DFT results

CaO (quicklime) (#194) was studied in CAM-B3LYP, where its theoretical electronic band gap equals 8.1 eV. In the lab, CaO (Fm-3m) shows a band gap of 6.9 eV (direct, optical).

Sr2InO3Cl (P4/nmm) was studied in WC (remark: doubtful: it includes the strain energy of another functional's geometry), where its ΔEf equals -2.4 eV atom⁻¹.

KIF (#139) was studied in r2SCAN+SOC, where its mean atomic volume equals 28 Å3/atom.

orthorhombic WSnO4 (under biaxial strain of +1% in the (001) plane) was studied in r2SCAN meta-GGA (remark: doubtful: two programs disagree under PBEsol), where its theoretical electronic band gap equals 1.6 eV. In the lab, unstrained WSnO4 (α, Pnna) shows a band gap of 1.7 eV (approximate).

MnCoPtNi (Pmmm) was studied in HSE06 hybrid DFT, where its total magnetic moment per atom equals 1.9 Bohr magnetons per atom.

Within DFT-LDA, Hf3As4 (#220) is found to have a theoretical electronic band gap of 0.0 eV.

Sc2Co2MnFeGe4 (#21) was studied in r2SCAN meta-GGA (remark: not the ground state), where its a-axis lattice constant equals 5.390 Å, its b-axis length equals 10.63 Å, its unit cell dimension c equals 5.390 Å, its mass density equals 6.548 g/cm3 and its mean distance to the closest neighbouring atom equals 2.504 Å.

Within optB88-vdW, YAl2ScO6 (#1) (remark: doubtful: it includes the strain energy of another functional's geometry) is found to have a ΔEf of -3.5 eV atom⁻¹.

Pb2HfZrO6 (P1) (at 3 GPa) was studied in r2SCAN meta-GGA, where its mean atomic volume equals 14 Å3/atom.

TiCrC2 (#160) was studied in HSE06 hybrid DFT, where its ΔEf equals -0.2 eV atom⁻¹.

Within PET-OMAD-S (machine-learned potential), NbIrPb (#216) is found to have a mean atomic volume of 21 Å3/atom.

ZrAlC2 (#123) was studied in HSE06 hybrid DFT, where its mean density of states in a window of roughly ±0.2 eV centred on EF equals 0.526 states/eV per atom, its ⟨vF⟩ equals 4.764 10⁵ m/s, its arithmetic mean of the Voigt and Reuss shear moduli equals 92.52 GPa, its E_VRH equals 238.9 GPa, its elastic stiffness constant C11 equals 357.5 GPa and its elastic stiffness constant C12 equals 155.9 GPa.